Computed values

## cod adsorbed on Rh(211), cod: 1,5-cyclooctadiene
detailed balance with unit sticking on r2SCAN+rVV10//rev-vdW-DF2 results
remark: the same calculation in rev-vdW-DF2 missed its lab check on binding energies; the slab's lower magnetic state isn't used
log10(kd/s⁻¹) for desorption at 200 °C: -15.2
log10(kd/s⁻¹) for desorption at 300 °C: -9.4
log10(kd/s⁻¹) for desorption at 400 °C: -5.3

## fragmentation of surface-bound MoO(OH)Cl into surface-bound MoOCl and OH on the (001) face of beta-Mo2N terminated by molybdenum and nitrogen
RPBE//rev-vdW-DF2 results
activation energy from the adsorbed reactant: 0.53 eV

## the gas-phase dissociation Ti(NMe2)2(OH) → Ti(NMe2)2 + OH
ωB97M-V//ωB97X-D3(BJ) results
remark: not checked against measurements
bond dissociation energy D_0: 5.28 eV

## amorphous InGaZnO_x (In/Ga/Zn molar ratio 2/3/1), Ga atom (bonded to 4 O; 3.66 Å from the defect) at interstitial H (charge +1; as a hydroxyl; nearest metals Ga at 2.4 Å, Zn at 2.8 Å, In at 2.8 Å, In at 3.4 Å and In at 3.5 Å)
r²SCAN results
remark: such values missed their lab check; a learned potential made the glass
C_Q (e²qQ/h) of ⁷¹Ga: 23.6 MHz
asymmetry ηQ of the quadrupole coupling tensor: 0.58